DFT results

- Rb3KZn2Pb2 (space group Pm, No. 6): PBEsol (remark: without LO-TO splitting) top optical phonon 207 cm⁻¹
- BaSc2SnO6 (space group P4/mmm, No. 123): MACE-MPA-0 (machine-learned potential) (remark: without LO-TO splitting) top optical phonon 667 cm⁻¹
- NpCuNO (space group P4/nmm, No. 129): MACE-MPA-0 (machine-learned potential) (remark: without LO-TO splitting) top optical phonon 527 cm⁻¹
- RbAsS3 (space group Immm): PET-MAD-S 1.6 (machine-learned potential) (remark: without LO-TO splitting) top optical phonon 489 cm⁻¹